First-principles data

- defect stannite cadmium indium telluride: HSEsol ΔEf -0.47 eV atom⁻¹
- CeCu2Si2 (I4/mmm): DFT-PBE ΔEf -0.58 eV atom⁻¹